Computed values

* Al2O3 on InGaZn4O7 (both amorphous), Al atom (bonded to 3 O at 1.72 to 1.82 Å and 1 N at 1.90 Å; bonded to the added N; 0.6 Å into the amorphous InGaZn4O7 from the interface) at an O vacancy with added N (charge -1; 0.9 Å into the amorphous InGaZn4O7 from the interface) in a stack: r2SCAN ΔSCF on HSE06 geometries (remark: atoms' shifts narrowly missed their lab check; one small model of the interface; the frozen core made Al's shifts 12% off in test molecules) ΔEB(Al 2p) relative to the same atom in the defect-free system -0.98 eV
* adsorbate-free monoclinic HfO2(-111), one impact of a neutral 25 eV Br atom, incident along the normal, aimed at a point 0.1 Å from the highest Hf atom, on a line that passes 1.69 Å from O at the top and 0.10 Å from Hf 0.9 Å below the top, slab at 0 K, depths below the host's highest atom, negative above it: r2SCAN molecular dynamics (remark: the total energy wasn't well conserved; one trajectory, not a mean) E_kin,proj(t = 1.2 fs) 25.08 eV, E_kin,proj(t = 9.2 fs) 25.21 eV, E_kin,proj(t = 17.3 fs) 25.49 eV, E_kin,proj(t = 25.3 fs) 25.66 eV, E_kin,proj(t = 33.5 fs) 21.53 eV, E_kin,proj(t = 42.8 fs) 1.70 eV
* Li and Hf co-doped wurtzite GaN (2.08% and 4.17% of cation sites, respectively), stress-free, one quasi-random Ga45Hf2LiN48 cell: r2SCAN+rVV10 mean Li bond length 2.026 angstrom
* O-deficient site (V_O) with 2 F added, close to the a-Al2O3/a-SiO2 interface, 1.7 Å into the amorphous SiO2 from interface 1: r2SCAN (remark: one site in one model; includes a wider rearrangement of the stack; the same calculation in HSE06 missed its lab check) thermodynamic transition level ε(+1/0) relative to the valence band maximum of amorphous Al2O3 0.12 eV
* AlH2(dmap) adsorbed on Al/Cu-terminated η2-CuAl(001) (axes b < c < a), dmap: 1-dimethylamino-2-propoxide: detailed balance with unit sticking on optB88-vdW//rev-vdW-DF2 (remark: the same calculation in rev-vdW-DF2 missed its lab check on binding energies) lg(k_des/s⁻¹) at T = 200 °C -9.0, lg(k_des/s⁻¹) at T = 300 °C -4.2, lg(k_des/s⁻¹) at T = 400 °C -0.8
* clean C54 TiSi2(001) surface, Br atom (bonded to Ti, and to Ti of the surface; Br-Ti 2.87 Å, Br-surface Ti 2.71 Å; one of 2 alike) of intact adsorbed TiBr4, coverage 0.64 per nm²: PBEsol ΔSCF on r2SCAN+rVV10 geometries (remark: its lab check passed, but had no case like this; the thin slab distorts; the surface is metastable, as it has a lower form; partly dissociated, with a bond stretched by over 18%) binding energy of the Br 3d5/2 photoemission line (zero at the Fermi level, calibrated using one measured line) 69.04 eV
* amorphous Al2O3 layer contacted on both sides by Pt(111), O atom (bonded to 4 Al at 1.82 to 2.16 Å; 2.8 Å into the amorphous Al2O3 from the electrode's outer plane) in a stack: PBEsol ΔSCF on r2SCAN geometries (remark: atoms' shifts narrowly missed their lab check; one small model of the interface; the shift's zero is unsure by a few tenths of an eV) O 1s BE shift (reference: mean peak position in amorphous Al2O3, 3–5.5 Å from the metal) -0.14 eV, initial-state contribution to the O 1s core-level shift relative to the mean line in the amorphous Al2O3 at 3 to 5.5 Å from the metal 0.29 eV, final-state part of the O 1s CLS (vs. a-Al2O3 mean, 3–5.5 Å from the metal) -0.43 eV
* Cu (No. 225), randomly placed Rh atoms on Cu sites, 2.9 per 100 lattice sites: PBEsol density ρ 9.45 g/cc, volume change relative to the perfect crystal with the same number of lattice sites (uncertainty at least 0.5 percentage points) 0.9 %
* C on Si's site with added F near the interface of nitrided SiO2 on the polar faces of 4H-SiC, 0.7 Å into the 4H-SiC from interface 1, the Si face, (0001), of 4H-SiC against nitrided SiO2: HSE06 (remark: one site in one model; one charge is only metastable; this method missed its lab check) (+3/+1) charge transition level above the VBM of 4H-SiC -0.35 eV, (+2/+1) charge transition level above the VBM of 4H-SiC -2.12 eV
* extra O atom at an interstitial site near the amorphous Al2O3/amorphous InGa3Zn2O8 interface, 1.9 Å into the amorphous InGa3Zn2O8 from interface 1, bonded to 2 Ga + 1 Zn at charge +1, bonded to 1 Ga + 1 In + 1 Zn at charge -2, Fermi level at the VBM of amorphous InGa3Zn2O8, against O2 molecules: HISS (remark: one site in one model; its depth differs with its charge; not checked against measurements) E_f (q = -1) 4.08 eV
* second transition state for cleavage of the Si–O bond in the SiO2 cluster model Si(OSiH3)(OH)2-OSiH3 by OH⁻ in water, no further explicit waters, etchant at 1 mol/L, associative path; at this point: Si-O breaks: ωB97M-V/SMD//B3LYP-D4 Wiberg index of the scissile Si–O bond to the leaving group 0.22, intrinsic atomic orbital (IAO) charge on the Si center 1.89 e, intrinsic atomic orbital (IAO) charge of the departing oxygen -1.11 e
* the reaction Ir(C2H4)2(Cp)* → Ir(C2H4)2* + (Cp)* on Ir(100): optB88-vdW//rev-vdW-DF2 (remark: this method puts whole depositions too far uphill; a bond is so stretched that an adsorbate may be little more than its pieces) reaction energy for separately adsorbed reactants and products -4.04 eV
* quartz-type GeO2, Ca interstitial migration, path: the lowest for long-range travel along one line, charge +2: HSE06 (remark: not checked against measurements) lowest principal value of the migration dipole tensor, P_saddle − ⟨P_ground⟩ with the ground state averaged over its orientations (positive when it dilates the lattice) -3.7 eV, middle eigenvalue of ΔP = P_saddle − ⟨P_ground state⟩, with ⟨ ⟩ the average over orientations (positive for lattice expansion) -1.3 eV, maximum eigenvalue of the elastic dipole difference P_saddle − ⟨Pgs⟩, with ⟨ ⟩ the average over orientations (positive = expansive) 5.4 eV
* amorphous In-Ga oxide (In:Ga = 1:1), O atom (bonded to 3 In and 1 Ga at 1.99 to 2.38 Å), defect-free, quenched sample 8: r2SCAN (remark: such values missed their lab check; a learned potential made the glass) C_Q(¹⁷O) 1.46 MHz, ηQ 0.60
* polar orthorhombic (Pca21) Hf0.5Zr0.5O2 with La on 3.12% of the cation sites and H on 1.56% of the anion sites, stress-free, one quasi-random Zr16Hf15LaO63H cell: HSE06 (remark: not checked against measurements) a-axis length 5.269 angstrom, b-axis lattice parameter 5.063 angstrom, c-axis lattice constant 5.091 angstrom
* solid Ce2(OtBu)8, molecular crystal, space group P21/c, 2 formula units per primitive cell: rev-vdW-DF2 mass density 1.357 g/cc, length of the crystallographic unique axis 21.308 angstrom, frequency of the lowest optical mode at the Γ point 15 cm^-1